Calculated properties

formula, space group, case, method, result, experimental value
sodium iron oxide (Na3FeO4), No. 13, -, r2SCAN, crystal density 3.60 g/cm^3; decomposition energy ΔEd (compound minus competing phases) 13 meV per atom; cohesive energy 4.01 eV per atom, -
Al3SiO6F, No. 160, -, r2SCAN, crystal density 3.22 g/cm^3; decomposition energy ΔEd (compound minus competing phases) 224 meV per atom; cohesive energy 6.13 eV per atom, -
CuZnMnVSe4, I-4, -, r2SCAN+rVV10, crystal density 5.04 g/cm^3; decomposition energy ΔEd (compound minus competing phases) 119 meV per atom; cohesive energy 3.82 eV per atom, -
LiBe4Zn intermetallic, No. 216, -, r2SCAN, crystal density 3.11 g/cm^3; decomposition energy ΔEd (compound minus competing phases) 46 meV per atom; cohesive energy 3.07 eV per atom; density of states at the Fermi level 0.26 per eV per atom, -
ThIF3, P21/m, -, r2SCAN+rVV10, crystal density 7.01 g/cm^3; cohesive energy 5.74 eV per atom, -
rubidium neodymium scandium selenide (Rb2NdScSe4), No. 160, -, r2SCAN+rVV10, crystal density 4.70 g/cm^3; decomposition energy ΔEd (compound minus competing phases) 36 meV per atom, -
bismuth bromide (BiBr), No. 12, -, PBE, crystal density 5.85 g/cm^3; decomposition energy ΔEd (compound minus competing phases) 28 meV per atom; cohesive energy 2.44 eV per atom, -
FeBe5, F-43m, -, r2SCAN, crystal density 3.31 g/cm^3; decomposition energy ΔEd (compound minus competing phases) 77 meV per atom; density of states at the Fermi level 0.33 per eV per atom, FeBe5 (phase not stated): density 3.289 g/cm³ (X-ray density)
barium magnesium silicide (BaMgSi), No. 189, -, r2SCAN, crystal density 3.66 g/cm^3; decomposition energy ΔEd (compound minus competing phases) 151 meV per atom; cohesive energy 3.13 eV per atom; density of states at the Fermi level 0.07 per eV per atom, "BaMgSi (anti-PbFCl type, P4/nmm): density 3.81 g/cm³ (directly measured density)"
KCrOF2, No. 51, -, PBE, crystal density 3.79 g/cm^3; cohesive energy 4.45 eV per atom, -
TaMn6Ir6 intermetallic, No. 65, -, r2SCAN, crystal density 14.90 g/cm^3; decomposition energy ΔEd (compound minus competing phases) 28 meV per atom; cohesive energy 5.88 eV per atom; density of states at the Fermi level 0.45 per eV per atom, -
BaCo2O3(CO3), No. 147, -, r2SCAN+U, crystal density 4.85 g/cm^3; decomposition energy ΔEd (compound minus competing phases) 75 meV per atom, -
silver rhenium iodide (Ag2ReI6), No. 139, -, r2SCAN+rVV10, crystal density 5.35 g/cm^3; decomposition energy ΔEd (compound minus competing phases) 194 meV per atom; cohesive energy 2.52 eV per atom, -
ordered Ga0.5Al0.5N, No. 156, -, r2SCAN+rVV10, crystal density 4.77 g/cm^3; decomposition energy ΔEd (compound minus competing phases) 8 meV per atom; cohesive energy 5.28 eV per atom, -
NiTcSb2O6, No. 146, -, r2SCAN, crystal density 5.17 g/cm^3; cohesive energy 4.71 eV per atom, -
CrTaOF5, P1, -, r2SCAN+U, crystal density 4.50 g/cm^3, -
europium gallium silicide (EuGaSi), No. 187, -, r2SCAN, crystal density 6.26 g/cm^3; cohesive energy 3.87 eV per atom; density of states at the Fermi level 0.50 per eV per atom, -
indium antimonide (InSb), -, -, r2SCAN, crystal density 5.58 g/cm^3; decomposition energy ΔEd (compound minus competing phases) -233 meV per atom; cohesive energy 2.72 eV per atom; density of states at the Fermi level 0.001 per eV per atom, "density 5.78 g/cm³ (300 K), cohesive energy 2.8 eV per atom (zincblende)"
Li2(OH)Cl, P4mm, -, r2SCAN+D4, crystal density 1.94 g/cm^3; decomposition energy ΔEd (compound minus competing phases) 7 meV per atom, -
PbSb2O6-type MnSb2O6, -, -, r2SCAN+rVV10, crystal density 6.07 g/cm^3; decomposition energy ΔEd (compound minus competing phases) 46 meV per atom; cohesive energy 4.62 eV per atom, -
LaPb2 intermetallic, No. 141, -, r2SCAN, crystal density 9.83 g/cm^3; decomposition energy ΔEd (compound minus competing phases) 1 meV per atom; cohesive energy 3.84 eV per atom; density of states at the Fermi level 0.60 per eV per atom, -
SmCd2Ga2, Pmma, -, r2SCAN, crystal density 8.00 g/cm^3; decomposition energy ΔEd (compound minus competing phases) 22 meV per atom; density of states at the Fermi level 0.26 per eV per atom, -
CsNaFe2O4, Pma2, -, PBE, crystal density 3.97 g/cm^3; decomposition energy ΔEd (compound minus competing phases) 20 meV per atom; cohesive energy 4.50 eV per atom, -
molybdenum manganese phosphide (MoMnP), No. 62, -, r2SCAN, crystal density 7.92 g/cm^3; cohesive energy 4.59 eV per atom; density of states at the Fermi level 0.446 per eV per atom, -
AuPS4, P-1, -, optB86b-vdW, crystal density 3.90 g/cm^3; decomposition energy ΔEd (compound minus competing phases) -22 meV per atom, -
CoB2O3F2, No. 8, -, r2SCAN+rVV10, crystal density 3.60 g/cm^3; decomposition energy ΔEd (compound minus competing phases) 7 meV per atom; cohesive energy 5.94 eV per atom, -
Na4O(OH)2, No. 55, -, r2SCAN+rVV10, crystal density 2.15 g/cm^3; decomposition energy ΔEd (compound minus competing phases) 46 meV per atom; cohesive energy 3.37 eV per atom, -
CaLaNi4Zn6 intermetallic, No. 191, NSP calculation, r2SCAN, crystal density 7.09 g/cm^3; cohesive energy 3.11 eV per atom; density of states at the Fermi level 0.559 per eV per atom, -
cadmium zinc beryllium sulfide (CdZn3BeS5), No. 1, -, PBE, crystal density 4.00 g/cm^3; decomposition energy ΔEd (compound minus competing phases) 22 meV per atom; cohesive energy 3.13 eV per atom, -
CoF2, P42/mnm, -, r2SCAN+U, crystal density 4.58 g/cm^3; decomposition energy ΔEd (compound minus competing phases) -367 meV per atom, density 4.46 g/cm³ (tetragonal)
Tl3SbS3, No. 160, -, PBE, crystal density 6.48 g/cm^3; cohesive energy 2.90 eV per atom, -
thorium cobalt silicide (Th3Co4Si4), No. 71, -, PBE, crystal density 8.99 g/cm^3; decomposition energy ΔEd (compound minus competing phases) -6 meV per atom; cohesive energy 5.95 eV per atom; density of states at the Fermi level 1.08 per eV per atom, -